Calculated properties

With HLE17, we obtain for Y2ZnNiB2N2 [P-4m2] a N(E) within ~0.2 eV of EF of 0.336 states/eV per atom.
With MACE-MPA-0+D3(BJ) (machine-learned potential), we obtain for Sr2ScNbO6 (strontium scandium niobium oxide) [Fm-3m] a ΔHf of -3.31 eV atom⁻¹.
Calculations on WMo2S5Te [P3m1] (-0.5% biaxial strain in the (0001) plane) with DFT (LDA) (remark: doubtful: the gap is so narrow that the bands may be crossed or inverted) yield a calculated energy gap of 0.10 eV.
Calculations on the Zr-Pd-Au compound ZrPd2Au [I4/mmm] (pressure: 5 GPa) with EAM (force field) (remark: without LO-TO splitting) yield a highest phonon wavenumber at q = 0 (without LO–TO splitting) of 210 1/cm.